## B4P3Sb (I-42m)
GFN1-xTB (tight binding) results
hole eff. mass (directional harmonic avg.): 0.220 m_0

## Mn3FeNi12 (Cmmm), neutral V_Ni (site 4 of 5), 32-atom cell
r2SCAN+rVV10 results
mean density of states in a window of roughly ±0.4 eV centred on E_F: 0.613 states/eV per atom
near-E_F spin polarization: -38.34 %
total magnetization of the cell: 43.44 μ_B
largest local magnetic moment (spin contribution): 3.687 μ_B

## BaZn2Ga6 (P4/mmm), neutral H_i, 36-atom cell
HSE06 results
mean density of states in a window of roughly ±0.4 eV centred on E_F: 0.277 states/eV per atom

## FePt2Ni6 (C2/m)
PBEsol results
heat of formation: -0.06 eV per atom

## Hf3TiBi4 (Pmmn), neutral Bi-on-Ti antisite, 32-atom cell, from the pure elements
HSE06+D3(BJ) results
remark: doubtful: it includes the strain energy of another functional's geometry
formation energy: 1.06 eV

## Ta6Fe7 (R-3m), (10-11) face, 8.2 Å film
r²SCAN results
net magnetization: 1.19 μB per atom

## Ga6AlAsSb6 (R3m), neutral O interstitial, 42-atom cell, from the pure elements
PBEsol results
formation energy: -2.71 eV

## SrIr2In2 (P4/nmm), (100) face, 4.5 Å film
PBEsol results
vacuum work function: 3.20 eV

## Tl4SSe (P-1)
r²SCAN results
volume: 32.6 Å3/atom

## V2MoS6 (C2/m), sheet, 1 layer
rVV10 results
cleavage energy E_cl: 0.48 J m-2

## Y3IrPtAgIn3 (P3), Ni_Pt, 1 in 6
PBEsol results
mean density of states in a window of roughly ±0.4 eV centred on E_F: 0.567 states/eV per atom

## CsSrTeF (P4/nmm)
r²SCAN results
K_0: 27 GPa

## NbGaF6 (R-3), Zr_Nb, 1 in 4
PBEsol results
remark: doubtful
total magnetization of the cell: 1 μ_B

## Ba2Bi5As (Cm)
LDA results
remark: doubtful: it includes the strain energy of another functional's geometry
BaAs3–BaBi3 mixing energy (C2/m endmembers as reference): 32.30 meV/atom

## BaSr2Bi2 (P-3m1)
LMBJ results
calculated band gap: 0.88 eV

## MnGa2S3Te (P1), neutral V_Ga (site 1 of 2), 35-atom cell, from the pure elements
PBEsol results
formation energy: 2.66 eV

## HgMoNi2 (P4/mmm)
PBEsol+DMFT results
largest long-lived d-shell local moment in the paramagnetic state: 0.123 μ_B
maximum short-time (τ = 0) d-shell moment: 1.791 μ_B
quasiparticle mass renormalisation: 1.333

## VRh3 (Pm-3m), (311) face, 6.8 Å film
PET-MAD-S 1.6 (machine-learned potential) results
surface formation energy: 2.83 J m-2

## NbPt2Se2STe3 (Cm)
PET-OMAD-S (machine-learned potential) results
remark: doubtful: it includes the strain energy of another functional's geometry
NbPt2Se3Te3–NbPt2S3Te3 mixing energy (Cm endmembers as reference): -17.55 meV/atom

## MgRhGa (P31m), neutral Ga vacancy, 27-atom cell
HSE06 results
mean density of states in a window of roughly ±0.4 eV centred on E_F: 0.311 states/eV per atom

## ZnSnPSb (I212121)
WC results
calculated HOMO-LUMO energy gap ΔE_HL: 0.067 eV

## YRhPO (P4/nmm), (100) face, 11.7 Å film
r²SCAN results
avg. NN distance r_NN: 2.232 Å
film thickness (nucleus to nucleus): 10.20 Å
min. internuclear distance: 2.176 Å

## MnNi3Zn2 (P-3m1)
r²SCAN results
S-wave velocity of the polycrystalline material: 2.961 km/s
Debye temperature from elastic wave velocities: 432.7 K

## TiMo7 (P4/mmm), neutral V_Mo (site 4 of 4), 32-atom cell
HISS results
mean density of states in a window of roughly ±0.4 eV centred on E_F: 0.507 states/eV per atom